Simulation summary

Calculations on the product complex of the gas-phase protolysis Cu(P(CH3)3)Cp + CH3OH → Cu(P(CH3)3)(CH3O) + CpH (singlet) with ωB97X-D3(BJ) yield a r(H–C) for the bond made in the reaction of 1.10 Å and a Mayer bond order for the hydrogen–carbon bond established in the course of the reaction of 0.92. With ωB97X-D3(BJ), we obtain for the reactant complex of the gas-phase reaction Ru(C2H5)Cp(CO)2 + Si(OH)2(OSiH3)2 → Ru(OSi(OH)(OSiH3)2)Cp(CO)2 + C2H6 (singlet; second reactant: a molecular model of a geminal silanol; surface modeled: silica) a r(H–C) for the bond made in the reaction of 2.61 Å and a Mayer bond order for the hydrogen–carbon bond established in the course of the reaction of 0.00. With ωB97X-D3(BJ), we obtain for the W(CH3)5(NH2)···NH3 precursor complex on the gas-phase protolysis pathway to W(CH3)4(NH2)2 + CH4 (total electron spin 0) a r(H–C) for the bond made in the reaction of 2.59 Å and a Mayer bond order for the hydrogen–carbon bond established in the course of the reaction of 0.00. With ωB97X-D3(BJ), we obtain for the transition state of the gas-phase protolysis Pt(CH2CHCH2)2 + CH3C(O)OH → Pt(CH2CHCH2)(CH3C(O)O) + CH3CHCH2 (singlet path) a distance between the H and C atoms of the bond being made of 1.47 Å and a forming-bond H-C Mayer BO of 0.47. With ωB97X-D3(BJ), we obtain for the transition state of the gas-phase reaction Hf(CH3O)(MeCp)2(CH3) + B(OH)(OSiH3)2 → Hf(OB(OSiH3)2)(CH3O)(MeCp)2 + CH4 (singlet path; second reactant: a molecular model of boron's hydroxyl; surface modeled: silica) (remark: another of the model's groups binds in the highest saddle, which may lie too low) a distance between the H and C atoms of the bond being made of 1.44 Å and a forming-bond H-C Mayer BO of 0.37. Calculations on the product complex of the gas-phase protolysis RhCp(CO)2 + CH3SH → Rh(CH3S)(CO)2 + CpH (total electron spin 0) with ωB97X-D3(BJ) yield a r(H–C) for the bond made in the reaction of 1.10 Å and a Mayer bond order for the hydrogen–carbon bond established in the course of the reaction of 0.92. With ωB97X-D3(BJ), we obtain for the reactant complex of the gas-phase protolysis Pt(CH3)(cod)F + HF → Pt(cod)F2 + CH4 (singlet; cod: 1,5-cyclooctadiene) a r(H–C) for the bond made in the reaction of 4.18 Å and a Mayer bond order for the hydrogen–carbon bond established in the course of the reaction of 0.00. Calculations on the Al(C2H5)I2 + HI → AlI3 + C2H6 protolysis transition state in the gas phase (reaction path with 2S+1 = 1) with ωB97X-D3(BJ) yield a distance between the H and C atoms of the bond being made of 1.71 Å and a forming-bond H-C Mayer BO of 0.14. With ωB97X-D3(BJ), we obtain for the transition state of the gas-phase protolysis In(CH3O)(CH3)2 + CH3OH → In(CH3O)2(CH3) + CH4 (singlet path) a distance between the H and C atoms of the bond being made of 1.42 Å and a forming-bond H-C Mayer BO of 0.49. Calculations on the transition state of the gas-phase protolysis Sc(MeCp)3 + HI → Sc(MeCp)2I + MeCpH (singlet path; MeCpH: 1-methylcyclopentadiene) with ωB97X-D3(BJ) yield a distance between the H and C atoms of the bond being made of 1.92 Å and a forming-bond H-C Mayer BO of 0.14. Calculations on the Sn(CH3)(NH2)3 + NH3 → Sn(NH2)4 + CH4 protolysis transition state in the gas phase (reaction path with 2S+1 = 1) with ωB97X-D3(BJ) yield a distance between the H and C atoms of the bond being made of 1.51 Å and a forming-bond H-C Mayer BO of 0.45. Calculations on the reactant complex of the gas-phase protolysis Al(CH3)2Cl + PH3 → Al(CH3)(PH2)Cl + CH4 (singlet) with ωB97X-D3(BJ) yield a r(H–C) for the bond made in the reaction of 3.90 Å and a Mayer bond order for the hydrogen–carbon bond established in the course of the reaction of 0.00. Calculations on the SiF(CH3)3 + HF → SiF2(CH3)2 + CH4 protolysis transition state in the gas phase (reaction path with 2S+1 = 1) with ωB97X-D3(BJ) yield a distance between the H and C atoms of the bond being made of 1.31 Å and a forming-bond H-C Mayer BO of 0.48. With ωB97X-D3(BJ), we obtain for the product complex of the gas-phase silylation TaH3Cp2 + SiH4 → TaH3(SiH3)Cp + CpH (total electron spin 0) a r(H–C) for the bond made in the reaction of 1.10 Å and a Mayer bond order for the hydrogen–carbon bond established in the course of the reaction of 0.94. Calculations on the transition state of the gas-phase protolysis SiCl2(CH3)(N(CH3)2) + HCl → SiCl3N(CH3)2 + CH4 (singlet path) with ωB97X-D3(BJ) yield a distance between the H and C atoms of the bond being made of 1.23 Å and a forming-bond H-C Mayer BO of 0.52. With ωB97X-D3(BJ), we obtain for the Ga(C2H5)(CH3O)2···CH3OH precursor complex on the gas-phase protolysis pathway to Ga(CH3O)3 + C2H6 (total electron spin 0) a r(H–C) for the bond made in the reaction of 3.69 Å and a Mayer bond order for the hydrogen–carbon bond established in the course of the reaction of 0.00. With ωB97X-D3(BJ), we obtain for the Si(CH3)4 + HBr → SiBr(CH3)3 + CH4 protolysis transition state in the gas phase (reaction path with 2S+1 = 1) a distance between the H and C atoms of the bond being made of 1.20 Å and a forming-bond H-C Mayer BO of 0.59. Calculations on the reactant complex of the gas-phase protolysis Al(CH3CH(CH3)O)(CH3)(OH) + H2O → Al(CH3CH(CH3)O)(OH)2 + CH4 (total electron spin 0) with ωB97X-D3(BJ) yield a r(H–C) for the bond made in the reaction of 3.04 Å and a Mayer bond order for the hydrogen–carbon bond established in the course of the reaction of 0.00. Calculations on the transition state of the gas-phase protolysis BI2CH3 + HI → BI3 + CH4 (singlet path) with ωB97X-D3(BJ) yield a distance between the H and C atoms of the bond being made of 1.46 Å and a forming-bond H-C Mayer BO of 0.27. Calculations on the transition state of the gas-phase silylation Ti(CH3)2Cp2 + SiH4 → Ti(SiH3)(CH3)Cp2 + CH4 (reaction path with 2S+1 = 1) with ωB97X-D3(BJ) yield a distance between the H and C atoms of the bond being made of 1.54 Å and a forming-bond H-C Mayer BO of 0.23.